Simulation summary

According to PET-MAD-S 1.6 (machine-learned potential), a neutral antimony-site vacancy (V_Sb) (site 3 of 4) in ordered Ga₀.₈Al₀.₂P₀.₂Sb₀.₈ (Cm, #8) (30-atom cell, chemical potentials of the pure elements) has a ΔE_f of 3.2 eV.
According to rev-vdW-DF2, neutral helium in an interstitial position (Heᵢ) in magnesium monoxide (32-site supercell, μ_O at the O-rich limit) has a ΔE_f of 3.4 eV.